Calculated properties

We ran rev-vdW-DF2 on trimethylgallium adsorbed on clean ZrN(100) (undissociated, 0.73 molecules/nm²) and found that its length of the shortest adsorbate-to-surface Ga-N bond is 2.08 Å.